At the r²SCAN level, a neutral native arsenic interstitial in AsSc₂Te (P6₃/mmc) (32 atoms per supercell) (remark: doubtful: the average over energy may be far from the value at the Fermi level itself, and can even change the other way) shows a density of states within about 0.4 eV of the Fermi energy of 0.459 states/eV per atom.

At the AM05 level, CaCuGe₂SiSr (Fmmm) shows a density of states within about 0.4 eV of the Fermi energy of 0.258 states/eV per atom.

At the PBEsol level, Ni substituting for Cu in TaPtCu4 (F-43m) (1 in 16) shows a density of states within about 0.4 eV of the Fermi energy of 0.469 states/eV per atom.

According to vdW-DF2, germanium on the indium site in In₂PPt₈ (Cmmm) (1 in every 6 substituted) has a density of states within about 0.4 eV of the Fermi energy of 0.417 states/eV per atom.

According to BEEF-vdW, Au substituting for Ag (next to 11 Ag and 1 Al) in Ag6Al (C2/m) (1 in 24) has a density of states within about 0.4 eV of the Fermi energy of 0.271 states/eV per atom.

According to r²SCAN, Ag₆Au₃In₂ (C2/m) has a density of states within about 0.4 eV of the Fermi energy of 0.264 states/eV per atom.

At the WC level, GeY₂Zn (C2/m) shows a density of states within about 0.4 eV of the Fermi energy of 0.577 states/eV per atom.

According to HSE06, a neutral vacancy on the germanium sublattice in GeSi₃VW (Amm2) (36 atoms per supercell) has a density of states within about 0.4 eV of the Fermi energy of 0.336 states/eV per atom.

At the TM level, Hg substituting for Al (site 6 of 6) in CoCu3Al6 (P3m1) (1 in 18) shows a density of states within about 0.4 eV of the Fermi energy of 0.221 states/eV per atom.

According to r²SCAN, Co₃NiV₂ (C2) (remark: doubtful) has a density of states within about 0.4 eV of the Fermi energy of 0.998 states/eV per atom, a spin polarization P close to the Fermi level of -30.82 %, a maximum site-projected spin moment of 1.527 μ_B and an excess enthalpy over a mechanical mixture of Immm VNi₂ and Immm VCo₂ of 16 meV/atom.

At the HSE12s level, MgNiSi (I4/mmm) shows a density of states within about 0.4 eV of the Fermi energy of 0.305 states/eV per atom.

At the PBEsol level, nitrogen on the oxygen site (next to 6 Mg) in FeMg₆MnO₈ (P4/mmm) (1 in every 16 substituted) shows a density of states within about 0.4 eV of the Fermi energy of 0.223 states/eV per atom, a spin polarization P close to the Fermi level of 89.09 %, a total magnetic moment per cell of 1.075 μ_B and a maximum site-projected spin moment of 3.972 μ_B.